DFT results

DFT (PBE) predicts that orthorhombic Na5LiS6 (#38) ((001) plane strained biaxially by -2.25%, remaining dimensions unchanged) has a mean electron effective mass of 0.34 electron masses.

PW91 predicts that orthorhombic Pb2HfTiO6 (#38) (remark: doubtful) has a mean electron effective mass of 0.84 electron masses.

DFT (PBEsol) predicts that Zr2TiSiO8 (Cmmm) (-1% uniaxial strain along [100]) has a mean electron effective mass of 1.47 electron masses.

DFT (PBE) gives orthorhombic Hf2ZrTiO8 (#25) a mean electron effective mass of 1.32 electron masses.

r2SCAN+rVV10 gives tetragonal BaPbZr2O6 (#123) a mean electron effective mass of 0.87 electron masses.

PBE+D3(BJ) predicts that orthorhombic WMo3S8 (#44) ((010) plane strained biaxially by +1.6%, remaining dimensions unchanged) (remark: doubtful) has a mean electron effective mass of 0.64 electron masses.

DFT-LDA predicts that SiGe5 (P21) has a mean electron effective mass of 0.12 electron masses.

DFT (r2SCAN) gives hexagonal GeHfO4 (#187) a mean electron effective mass of 0.68 electron masses.

DFT (r2SCAN) gives trigonal CsTlHfF6 (#156) a mean electron effective mass of 1.02 electron masses.

WC predicts that a sheet of HfSn3S8 has a mean electron effective mass of 0.31 electron masses.

DFT-LDA predicts that rhombohedral In3GaAlAs5 (#160) (in the unit cell of In3GaAlP5) has a mean electron effective mass of 0.06 electron masses.

rev-vdW-DF2 gives orthorhombic SnGeO2 (#26) a mean electron effective mass of 0.41 electron masses.

PBE+D3 predicts that Zn2SSe (R3m) (at 1 GPa) has a mean electron effective mass of 0.14 electron masses.

DFT (PBE) gives rhombohedral KInPI (#160) a mean electron effective mass of 0.12 electron masses.

DFT (PBEsol) gives rhombohedral Cd3ZnS3Se (#160) a mean electron effective mass of 0.11 electron masses.

mBJ predicts that rhombohedral Cd5S4Se (#160) has a mean electron effective mass of 0.23 electron masses.

optB88-vdW gives rhombohedral HfGeSi4N8 (#160) ((10-10) plane strained biaxially by -3%, remaining dimensions unchanged) a mean electron effective mass of 0.39 electron masses.

DFT (r2SCAN) gives rhombohedral ScBi2AlO6 (#146) a mean electron effective mass of 1.11 electron masses.

vdW-DF-C09 predicts that Ti2SnSiO8 (Pmmm) (at 4 GPa) has a mean electron effective mass of 0.79 electron masses.

DFT (r2SCAN) predicts that orthorhombic ZrSnO4 (#65) has a mean electron effective mass of 0.40 electron masses.

DFT (PBEsol) predicts that orthorhombic lanthanum dititanate (#36) has a mean electron effective mass of 1.40 electron masses.

DFT (r2SCAN) predicts that orthorhombic ZrSi2O6 (#21) (at 1.5 GPa) has a mean electron effective mass of 0.58 electron masses.

vdW-DF-C09 gives monoclinic Al3B4N7 (#8) (at 2 GPa) a mean electron effective mass of 0.56 electron masses.

DFT-LDA predicts that monoclinic Pb3SnTi2O9 (#8) has a mean electron effective mass of 1.21 electron masses.

r2SCAN+D3(BJ) gives orthorhombic PbMg3S2Se2 (#65) a mean electron effective mass of 0.33 electron masses.

DFT (r2SCAN) predicts that KBBF (KBe2BO3F2) has a mean electron effective mass of 0.59 electron masses.

DFT (PBEsol) predicts that orthorhombic GaAlPSb (#24) (+5.4% shear, axes [100] and [001]) (remark: doubtful: the gap is so narrow that the bands may be inverted) has a mean electron effective mass of 0.08 electron masses.

DFT (r2SCAN) gives tetragonal ScPb2SbO6 (#123) (+1.2% equibiaxial strain in (100)) a mean electron effective mass of 0.31 electron masses.

DFT (PBEsol) gives orthorhombic HfSi3O8 (#21) (remark: doubtful) a mean electron effective mass of 0.45 electron masses.

DFT (r2SCAN) predicts that a sheet of WMoS3Se (uniaxially strained in-plane by +1.6%, normal to a shortest lattice vector, remaining dimensions unchanged) has a mean electron effective mass of 0.37 electron masses.

DFT (PBEsol) gives trigonal MgCdZn4O6 (#156) a mean electron effective mass of 0.14 electron masses.

DFT-LDA gives trigonal Mg2Cl3Br (#156) a mean electron effective mass of 0.33 electron masses.